Calculated properties

| Formula | Case | Theory | Remark | Highest occupied electronic level measured from that of the polar Pca2_1 structure, with energies lined up at the anions [eV] | CBM position referenced to the CBM of the polar Pca21 phase, using anion alignment [eV] |
|---|---|---|---|---|---|
| antipolar orthorhombic Pbca Hf0.5Zr0.5O2 with cation fractions of 3.12% germanium and 3.12% cerium | fully relaxed, single Hf15Zr15GeCeO64 SQS | HSE06 on r2SCAN+rVV10 geometries | not checked against measurements | 0.03 | 0.11 |
| P21/c monoclinic phase of Hf0.75Zr0.25O2 with Ti dopants occupying 3.12% of cation sites | fully relaxed, single Hf23Zr8TiO64 SQS | HSE06 on r2SCAN+rVV10 geometries | not checked against measurements | 0.04 | 0.02 |